DFT results

[DD-PBE0 on HSE06 geometries] rutile (titanium dioxide), Mn atom occupying a Ti lattice site, net charge +1, spin quantum number 2, approx. C1 local symmetry (remark: a lower, rearranged state exists): net unpaired spin on all manganese atoms combined = 2.76 electrons, net unpaired spin on all oxygen atoms combined = 1.25 electrons, net unpaired spin on all titanium atoms combined = -0.01 electrons
[PBEsol on HSE06 geometries] rutile tin dioxide, Mn atom occupying a Sn lattice site, q = +1, S = 2, near-C2v point group: net unpaired spin on all manganese atoms combined = 2.71 electrons, net unpaired spin on all oxygen atoms combined = 1.28 electrons, net unpaired spin on all tin atoms combined = 0.01 electrons